First-principles data

1. monoclinic Co3Se4O10Cl2 (#12): r²SCAN+U net moment 0.16 μB/atom
2. hexagonal GdPtSn (#189): r2SCAN net moment 2.40 μB/atom